WSeF2 in No. 58 by r2SCAN+U+rVV10 → volume 16.6 Å³ per atom
BeSiN2 in Pmc21 by r2SCAN → bulk modulus 241 GPa
CaB2O4(II) by r2SCAN → magnetic moment 0.00 μB per atom
Fe9O10 in No. 2 by r2SCAN+U → density 5.55 g/cm³, energy above competing phases 42 meV/atom
Ti2NbMo in No. 225 by r2SCAN → volume 16.4 Å³ per atom
NdMnN2 in No. 59 by r2SCAN → bulk modulus 174 GPa
NiPd6Sn in No. 123, double counting: fixed, bands: r2scan, kelvin: 600 by r2SCAN+DMFT at 600 K with a fixed double counting, paramagnetic → paramagnet's gap by DMFT 0.0 eV, paramagnet's largest lasting local moment along one axis by DMFT 0.70 μB, largest instantaneous local moment along one axis by DMFT 1.05 μB
Ba4Au2BiSb in No. 123 by r2SCAN+rVV10 → magnetic moment 0.00 μB per atom
ScCo2Pt in No. 99 by r2SCAN → formation energy -0.60 eV per atom
wurtzite MnO by HSE06 → formation energy -1.92 eV per atom; vs experiment: MnO (Fm-3m): formation enthalpy -2.0923 eV/atom (298 K)
Cs5InTe3 in No. 1 by r2SCAN → volume 52.8 Å³ per atom
corundum (Al2O3) by r2SCAN → mean linear thermal expansion at 300 K in the full quasi-harmonic approximation by r2SCAN 5.7 10⁻⁶/K, share of the positive part of the expansion at 300 K that modes with a negative Grüneisen parameter cancel, by r2SCAN 0.00 %; vs experiment: linear thermal expansion coefficient 7.5 10⁻⁶/K (sapphire)
Y4As2Se3 in No. 12 by r2SCAN+rVV10 → formation energy -2.02 eV per atom
LaYB8 in No. 136 by r2SCAN → magnetic moment 0.00 μB per atom
V3AlBi in Pm by r2SCAN+rVV10 → density 7.29 g/cm³, energy above competing phases 75 meV/atom, cohesive energy 4.36 eV/atom, states at Fermi level 0.23 per eV per atom
Li4Mn4CN2S in No. 123 by r2SCAN → largest atomic moment 3.41 μB, magnetisation 0.00 T, lead of parallel spins over the best other order -450.4 meV per magnetic atom
Mg2CoO4 in No. 91 by HSE06 → magnetic moment 0.00 μB per atom
V4Mn2C5 in R-3m by r2SCAN → density 6.06 g/cm³, cohesive energy 6.15 eV/atom, states at Fermi level 0.478 per eV per atom
corundum-type Co2O3 by r2SCAN+U → density 6.49 g/cm³; vs experiment: Co2O3 (phase not stated): density 5.18 g/cm³ (288 to 298 K)
YMn2Cu2As2Te2 in No. 164 by r2SCAN → density 5.84 g/cm³, energy above competing phases 75 meV/atom, cohesive energy 3.80 eV/atom, states at Fermi level 0.20 per eV per atom
ZrMoO4 in No. 141 by r2SCAN+U → gain of the lowest order found, collinear or not, over the try's own 0.0 meV per magnetic atom, gain of a non-collinear order with the crystal held 0.0 meV per magnetic atom, gain of a non-collinear order over the lowest collinear one 0.0 meV per magnetic atom, gain of a non-coplanar order over the lowest flat or collinear one 0.0 meV per magnetic atom, lead of the lowest order, collinear or not, over parallel spins 0.0 meV per magnetic atom, magnetisation with spins free to turn 0.37 T
LiV5O7F in No. 160 by r2SCAN+U → spin polarisation of a current along its best direction 0.00 %, largest altermagnetic splitting 0.00 eV, mean altermagnetic splitting 0.000 eV
ZnSiN2 in No. 122 by DD-RSH-CAM with spin-orbit coupling → theoretical band gap 5.35 eV
CsEu2F7 in No. 65 by r2SCAN+rVV10 (remark: the magnetic order is undecided) → largest atomic moment 5.87 μB, magnetisation 0.00 T, lead of parallel spins over the best other order -1 meV per magnetic atom
BaI2 in Fm-3m by HSE06 → theoretical band gap 4.51 eV
Ta4CoN2(130) surface in No. 63 by r2SCAN → work function 4.04 eV
TbY7H16 in No. 225 by r2SCAN → energy to give off H2 2.39 eV per molecule, mass that the first step gives off as H2 0.29 %
Cu2O(SeO4) in No. 15 by HSE06 → mean altermagnetic splitting in HSE06 0.078 eV
GeRuO4 in I41md by HSE06 → theoretical band gap 1.95 eV
Cu3GaO3 in No. 1 by r2SCAN → volume 11.0 Å³ per atom
Mn3Si6O16 in No. 2 by r2SCAN+U+rVV10 → bulk modulus 71 GPa
LiTiO2 in No. 26 by r2SCAN → formation energy -2.84 eV per atom